{"compound": "pristine RuAl (110) facet", "system": "Ru atom (bonded to 6 C, and to Al of the surface) of intact adsorbed (benzene)(1,3-cyclohexadiene)ruthenium, coverage 1.00 per nm²", "method": "r2SCAN+rVV10", "remark": "partly dissociated, with a bond stretched by over 18%; at best metastable, as a reacted form is lower", "shortest Ru-C bond distance [Å]": 2.10, "largest bond length d(Ru–C) [Å]": 2.28, "d(Ru–Al_surf) [Å]": 2.36, "height h above the top non-H atom of the adsorbate-free slab [Å]": 2.1}